At the DFT-PBE level, tetragonal KMn₂S₂ in I4/mmm shows a volumetric mass density of 3.56 g cm⁻³, an energy above the lowest-energy combination of other phases of 84 meV atom⁻¹, a cohesive energy of 3.73 eV atom⁻¹ and a DOS at the Fermi level of 0.12 per eV per atom. At the DFT-r2SCAN level, monoclinic FeGaO(PO₄) in C2/m shows a shear modulus of elasticity of 43 GPa and a Young's modulus of elasticity of 110 GPa. At the DD-r2SCANH with spin-orbit coupling level, triclinic MgZr(PO₄)₂·4H₂O in P1̄ shows a calculated E_gap of 8.85 eV. According to r2SCAN+U, tetragonal Li₂NiF₆ in P4₂/mnm has a volume of 9.8 Å^3/atom. At the DFT-PBE level, rhombohedral ZnMnO₃ in R3c shows a volume of 9.7 Å^3/atom. At the HSE06+D3 level, monoclinic Ag(IO₃)₂ in P2₁/c shows a calculated E_gap of 2.31 eV. At the r2SCAN+U, with Eu²⁺ and U = 5 eV level, hexagonal RbLaEuF₆ in P6̄ shows a lowest empty 4f level in r2SCAN+U of 15.4 eV and a top of the occupied 4f states (r2SCAN+U) of 4.5 eV. At the DFT-r2SCAN level, rhombohedral PdAu₂Bi₃ in R3̄m shows an E_form of -0.09 eV atom⁻¹. At the DFT-r2SCAN level, Sr2CrIrO6 in I4/m shows a magnetization M of 0.10 μB/atom. According to r2SCAN+U, triclinic LiMnGaF₇ in P1̄ has a highest magnetic moment on any atom of 3.24 μ_B, a saturation magnetic polarisation J_s of 0.00 T and an energy advantage of parallel spin alignment over the best alternative arrangement of -1 meV per magnetic atom. At the DFT-r2SCAN level, tetragonal Na₂SrTa₂O₇ in I4mm shows a volume of 13.3 Å^3/atom. At the DFT-HSE06 level, trigonal BaMg₂Sb₂ in P3̄m1 shows a calculated E_gap of 1.37 eV. At the DFT-r2SCAN level, rhombohedral ZnRhF₆ in R3̄ shows a volumetric mass density of 4.79 g cm⁻³, an energy above the lowest-energy combination of other phases of -46 meV atom⁻¹ and a cohesive energy of 3.57 eV atom⁻¹. At the r2SCAN+U level, orthorhombic Ag₃CrO₄ in Amm2 shows a volumetric mass density of 6.21 g cm⁻³ and an energy above the lowest-energy combination of other phases of 104 meV atom⁻¹. At the r2SCAN+U level, orthorhombic cobalt hexafluorozirconate in Amm2 shows a magnetization M of 0.00 μB/atom. According to r2SCAN+rVV10, monoclinic strontium hexahydroxocuprate(II) in P2₁/c has an E_form of -1.65 eV atom⁻¹.